Computed values

Task: estimate the HISS result for Si substituting for C close to the interface between SiO2 and 4H-SiC(11-20) (4H-SiC side of interface 1, depth 3.8 Å, site with 4 Si neighbors) (remark: one site in one model; shallow levels aren't counted).
Answer: trap charge state in equilibrium with EF at Ev of 4H-SiC 1 e and q(EF = EC), 4H-SiC 0.00 e